Simulation summary

amorphous ternary oxide containing gallium and zinc in a mole ratio of 1 to 2, Zn atom (bonded to 4 O; 3.56 Å from the defect) at interstitial H (charge -1; as H on metal; nearest metals Zn at 1.6 Å, Zn at 1.6 Å, Ga at 3.0 Å, Zn at 3.5 Å and Zn at 3.6 Å); r²SCAN (remark: not checked against measurements; a learned potential made the glass; usually not the lowest form at this charge; includes a lasting rearrangement of the glass; without the cell's charged background, about 0.2 eV higher per unit of positive charge; with the core hole its sign may differ); Zn 1s binding energy shift without final-state effects, relative to the Zn average in the defect-free film -0.57 eV; initial-state contribution to the Zn 1s binding energy shift, referenced to the same atom with no defect present -0.01 eV
amorphous ternary oxide containing indium and zinc in a mole ratio of 1 to 2, Zn atom (bonded to 4 O; 2.63 Å from the defect) at an O vacancy holding two H (charge +2; as one H on metal and a hydroxyl; the missing O was bonded to 1 In and 3 Zn; nearest metals Zn at 1.9 Å, Zn at 2.0 Å, In at 2.2 Å, Zn at 2.2 Å and Zn at 2.8 Å); r²SCAN (remark: not checked against measurements; a learned potential made the glass; without the cell's charged background, about 0.2 eV higher per unit of positive charge; with the core hole its sign may differ); Zn 1s binding energy shift without final-state effects, relative to the Zn average in the defect-free film 0.01 eV; initial-state contribution to the Zn 1s binding energy shift, referenced to the same atom with no defect present 0.01 eV